| Crystal | Symmetry | System | Functional | Remark | Result |
|---|---|---|---|---|---|
| GeCO4 | Cc | - | PBE | doubtful | hole conductivity effective mass (directional harmonic mean) 5.001 m_0 |
| Al4HfTiO10 | Amm2 | -1.2% (001) biaxial strain | LAK | - | hole conductivity effective mass (directional harmonic mean) 1.033 m_0 |
| ScGa3O6 | Cm | - | mBJ | doubtful | hole conductivity effective mass (directional harmonic mean) 1.496 m_0 |
| CdHgZn2S4 | Cm | - | vdW-DF | - | hole conductivity effective mass (directional harmonic mean) 0.320 m_0 |
| Mg3ZnS3Se | Pmm2 | -2% biaxial strain in the (001) plane | PBE | doubtful | hole conductivity effective mass (directional harmonic mean) 0.862 m_0 |
| willemite-II silicon nitride | - | - | GFN1-xTB (tight binding) | doubtful | hole conductivity effective mass (directional harmonic mean) 2.413 m_0 |
| YLuSi2O7 | C2 | - | PBE | - | hole conductivity effective mass (directional harmonic mean) 2.646 m_0 |
| Na2NiTiO4 | P2/m | +1.5% (100) biaxial strain | PBE | doubtful | hole conductivity effective mass (directional harmonic mean) 1.353 m_0 |
| ordered Hf0.5Zr0.5O2 | Pc | +2.4% [010] uniaxial strain, lateral dimensions fixed | PBEsol | - | hole conductivity effective mass (directional harmonic mean) 2.062 m_0; strain energy per atom 6.946 meV/atom; uniaxial tensile stress (negative in compression) 8.305 GPa |
| LiBiV4O12 | P-1 | - | r2SCAN | - | hole conductivity effective mass (directional harmonic mean) 1.048 m_0 |
| ordered Cd0.5Zn0.5Te | R3m | +2% (0001) biaxial strain | PBEsol | - | hole conductivity effective mass (directional harmonic mean) 0.193 m_0 |
| CaCH2O3Cl | C2/m | -0.5% (001) biaxial strain | PBEsol | doubtful | hole conductivity effective mass (directional harmonic mean) 2.709 m_0 |
| Li2TaNbO6 | R-3 | - | PBE | - | hole conductivity effective mass (directional harmonic mean) 1.832 m_0 |
| scandium tantalate | P-4m2 | at 7.5 GPa | PBEsol | - | hole conductivity effective mass (directional harmonic mean) 1.112 m_0 |
| germanium(IV) sulfide | Ibam | - | SCAN | - | hole conductivity effective mass (directional harmonic mean) 1.850 m_0 |
| ordered LiCl0.75Br0.25 | C2/m | +1.2% (010) biaxial strain | PBE | doubtful | hole conductivity effective mass (directional harmonic mean) 1.087 m_0 |